DFT results

crystal & symmetry & system & method & Bader charge on Ta for defect charge state q = +5 [e] & Bader charge on Ta for defect charge state q = +4 [e] & Bader charge on Ta for defect charge state q = +3 [e] & Bader charge on Ta for defect charge state q = +2 [e] & Bader charge on Ta for defect charge state q = +1 [e] & Bader charge on Ta for defect charge state q = -1 [e] \\
\hline
MgZn3Se4 & P-43m & interstitial Ta, an ordered alloy & DFT-r2SCAN & 1.83 & 1.63 & 1.45 & 1.16 & 1.09 & 1.03 \\